crystal & case & functional & Mn–O(carboxyl) distance [angstrom] & length of the bond between Mn and the amine N of the ligand [angstrom] & bond distance between manganese and the hydroxyl oxygen [angstrom] & shortest Mn–OH2 bond length [angstrom] & maximum Mn–O(water) bond length [angstrom] \\
\hline
[Mn(C2H4NO2)(OH)(H2O)3](aq) & distorted octahedral, sextet, ligand bound by 1 amine N and 1 carboxyl O; ligand, in any protonation state: glycinate & B3LYP-D4/C-PCM with no outer waters & 2.194 & 2.273 & 2.038 & 2.291 & 2.345 \\